First-principles data

Task: estimate the r2SCAN+rVV10 result for the reaction H(surface) + 1/2 F2(g) → F(surface) + 1/2 H2(g) on Ge(100)-(2×1), with one H on each dimer atom, after replacing 0.8 H per nm² by F (1.28 nm² cell) (remark: this method missed its lab check on metals).
Answer: mean reaction energy (from zero up to this coverage) -3.21 eV

Q: What does r2SCAN+rVV10 give for the reaction F(g) → F(surface) on initially bare Si(111), with adatoms and rest atoms (2×2), after adsorbing 10.4 F per nm² (1.53 nm² cell) (remark: this method missed its lab check on metals; a rebuilt layer, which a real surface needn't reach)?
A: The mean reaction energy (from zero up to this coverage) is -5.56 eV.